{"formula": "quartz (SiO2)", "sg": "P3221", "case": "Mg(Si)–V(O) pair, net spin moment: 0 μB for charge 0, 1 μB for charge -1, metastable defect configuration for charge -1", "xc": "r²SCAN", "remark": "one vibration describes it poorly; from an extrapolated curve; such values missed their lab check", "Huang–Rhys factor in charge state -1, starting from the geometry of charge state 0": 170}